Computed values

ScInSi2O7 (space group C2), under biaxial strain of -2% in the (001) plane by SevenNet-l3i5 (machine-learned potential) → ΔE vs. the undeformed cell 6.438 meV atom⁻¹, half-trace of the in-plane stress tensor (compression negative) -4.307 GPa